First-principles data

Within rSCAN, SnGe3C2 (space group P3m1, #156) (under 5 GPa) is found to have a density of states within about 0.2 eV of the Fermi level of 0.127 states/eV per atom.
Within DFT-HSE06, Ta5Pb (space group Cmmm, #65) is found to have a density of states within about 0.2 eV of the Fermi level of 0.475 states/eV per atom, a shear modulus (Hill average) of 77.84 GPa, a Young's modulus (Hill average) of 205.7 GPa, a Poisson's ratio (Hill average) of 0.321, a longitudinal speed of sound in a polycrystal of 4.246 km/s and a transverse speed of sound in a polycrystal of 2.179 km/s.
Within DFT (LDA), CaFe2Si2 (space group I4/mmm, #139) (+2% [100] uniaxial strain) is found to have a density of states within about 0.2 eV of the Fermi level of 0.931 states/eV per atom, a spin polarisation near the Fermi level of -54.21 % and a largest spin moment on one atom of 1.355 μB.
Within r2SCAN+SOC, MgGePAs (space group R3m, #160) is found to have a density of states within about 0.2 eV of the Fermi level of 0.082 states/eV per atom.
Within SCAN, CsCl-type LaCd (space group Pm-3m) is found to have a density of states within about 0.2 eV of the Fermi level of 1.282 states/eV per atom and a mean Fermi velocity of 2.924 10⁵ m/s.
Within DFT-PBEsol, MgPd2Sb (space group Fm-3m, #225) is found to have a density of states within about 0.2 eV of the Fermi level of 0.321 states/eV per atom and a mean Fermi velocity of 7.966 10⁵ m/s.
Within DFT-r2SCAN, Y2HfP3 (space group P-3m1, #164) is found to have a density of states within about 0.2 eV of the Fermi level of 0.241 states/eV per atom, a Drude plasma energy (mean over directions) of 4.076 eV, a Drude plasma energy (in the basal plane) of 4.500 eV, a Drude plasma energy (along c) of 3.059 eV, a resistivity times mean free path, ρλ (mean over directions) of 23.23 10⁻¹⁶ Ω m² and a resistivity times mean free path, ρλ (in the basal plane) of 19.08 10⁻¹⁶ Ω m².
ScHfO2 (space group P63/mmc, #194) was studied in DFT-PBEsol, where its density of states within about 0.2 eV of the Fermi level equals 0.393 states/eV per atom.